RPA@r²SCAN run on antifluorite dimagnesium carbide finished: heat of formation = 0.09 eV per atom